Calculated properties

Calculations on the (001) surface of pyrite-type CdS2 (Pa-3) (12.6 Å film) with PBE yield an E_vac − E_VBM of 4.96 eV.
With PBEsol, we obtain for Li replacing Mg in Mg₃NH₃ (#221) (1 in 12) a length of lattice vector a of 4.181 Å, a ⟨dNN⟩ (dopant site, 6-fold coordination) of 2.131 Å and a volumetric strain based on volume per atom of -0.576 %.
With PBEsol, we obtain for the (001) surface of C54 TiSi2 (Fddd) (8.5 Å film) a calculated VBM–CBM gap of 0.00 eV. In the lab, bulk TiSi2 (face-centred orthorhombic, Fddd) shows a band gap of 0 eV (a metal, no gap).
With PBEsol, we obtain for PdFe3 (Fm-3m) a length of lattice vector a of 5.839 Å, a ρ of 9.139 g/cm^3, an average nearest-neighbor distance of 2.529 Å and a minimum nearest-neighbour distance of 2.529 Å.
Calculations on a slab cut parallel to the (001) plane of titanium monosilicide (TiSi) (about 10 Å thick, with Al for the outermost Si) with LDA yield an average nearest-neighbor distance of 2.462 Å, an out-of-plane distance between the outermost atoms of 9.554 Å and a nearest-neighbour distance from a substitution site to the rest of the slab of 2.480 Å.
With PBE, we obtain for the (001) surface plane of VCa₂N₃ (#15) (17.2 Å film) (remark: doubtful: it includes the strain energy of another functional's geometry) a surface energy per unit area of 1.08 J/m2.
Calculations on neutral P on the Co site in Co₂CaP₂ (#139) (25-atom cell) with PBEsol yield an electronic density of states near the Fermi level (within about 0.4 eV) of 0.593 states/eV per atom, a spin polarisation near the Fermi level of 2.16 % and a highest spin magnetic moment among all atomic sites of 0.568 μB.
Calculations on the (010) surface plane of ordered Mg₀.₅Zn₀.₅O (#8) (6.5 Å film) with PBEsol yield an average nearest-neighbor distance of 1.907 Å, a film thickness measured between the outermost atomic centers of 5.011 Å and a minimum nearest-neighbour distance of 1.855 Å.
With MACE-MPA-0 (machine-learned potential), we obtain for the (101) surface plane of PtCoSi₄ (#123) (9.6 Å film) a surface energy per unit area of 1.20 J/m2.
With PBE, we obtain for the (010) surface of GeSnO4 (Cmmm) (13.1 Å film) a conduction band minimum below the vacuum level of 6.41 eV.
With SevenNet-l3i5 (machine-learned potential), we obtain for ordered Sc₀.₅In₀.₅N (#10) a GH of 89.37 GPa, a Young's modulus (Voigt–Reuss–Hill average) of 229.8 GPa and a ν (Hill average) of 0.285.
With PBE, we obtain for a slab cut parallel to the (0001) plane of cobalt metal (Co) (about 10 Å thick, with Al for the outermost Co) a work function φ of 4.00 eV.